compound  space group  theory  remark  result
RbSrRhF6  P312  HISS  -  compression modulus 53 GPa
ordered Cd<sub>0.25</sub>Mg<sub>0.75</sub>Te  Pmm2  r²SCAN  -  E<sub>form</sub> -0.9 eV per atom
TiNb<sub>2</sub>WN<sub>4</sub>  P3m1  GGA-PBEsol  -  E<sub>form</sub> -1.2 eV per atom
MgHgSi2As4  I-4  r2SCAN+D3(BJ)  -  harmonic average of the effective mass of holes over crystal directions 0.246 m_e
CaLa<sub>2</sub>Ru  R-3m  MS-PBEl  -  density of states N(E) averaged over approximately E<sub>F</sub> ± 0.2 eV 0.745 states/eV per atom; ⟨v<sub>F</sub>⟩ 3.102 10⁵ m/s
Co3NiMn4  Im-3m  PBEsol+SOC  -  net magnetic moment μ 2.1 Bohr magnetons per atom
KMgZnBO<sub>3</sub>Cl<sub>2</sub>  R3  LDA+U  doubtful: it includes the strain energy of another functional's geometry  ΔE<sub>mix</sub> vs. R32 KZn<sub>2</sub>BO<sub>3</sub>Cl<sub>2</sub> and R32 KMg<sub>2</sub>BO<sub>3</sub>Cl<sub>2</sub> -1.667 meV per atom
MgRuZn  Imma  PET-OMat-S (machine-learned potential)  without LO-TO splitting  highest phonon wavenumber at q = 0 (without LO–TO splitting) 313 cm^-1